Simulation summary

The band of the symmetric Si-C stretch of CH3 bonded to Si (mixed with the symmetric Si-O stretch of O bonded to two Si; motion of the slab's own bonds; one mode per cell) at the reacting site after the step O-H* + SiMe3Cl → O-SiMe2Cl* + CH4 on OH-terminated α-cristobalite SiO2(101) with 4.9 single Si-OH groups per nm² (lateral cell size 1.6 nm²) was studied in r2SCAN+rVV10 (remark: the product may have lower forms; less sure, as it couples to atoms that were held), where its contribution of the assigned motion to the band equals 47 %.